Computed values

a-GeSe₂, reaction Se-Se + CH3OH → Se-OCH3 + H-Se of one molecule with one Se-Se bond, at one 2.31 Å bond picked for a low product, with the attacked Se bonded to 1 Se and 1 Ge, and the leaving Se to 1 Se and 1 Ge at an angle of 108° to the bond, before the molecule comes | r2SCAN+rVV10 (remark: a learned potential made the glass) | net Bader charge of the selenium atom under attack -0.20 e | Bader charge of the leaving selenium -0.17 e